According to DD-r2SCANH, Pb$_{3}$Be$_{3}$S$_{2}$Se$_{4}$ (Cm) (+1.5% uniaxial strain along [010]) has a calculated direct gap E$_{g}$,dir of 2.166 eV and an optical transition energy (median) of 5.451 eV.